| compound | symmetry | system | method | remark | peak τ-scaled power factor σS²/τ at room temperature under the constraint abs(S) ≥ 100 μV K⁻¹ [×10¹⁰ W/(m K² s)] |
|---|---|---|---|---|---|
| Ag2Al2Te3Se | C2 | free holes | HSE06 + SOC | - | 5.1 |
| pyrite-type MgTe2 | - | n-type carriers | r2SCAN + SOC | The undoped crystal's own electrons and holes change the coefficient by 10 μV/K or more up to 10¹⁸ per cm³ at 900 K, and the second set's often at heavier doping and lower temperature too. Those values hang on the gap, and on giving electrons and holes the same relaxation time. r2SCAN usually makes a gap too narrow. HSE06 gives these bands a gap of 1.73 eV | 2.5 |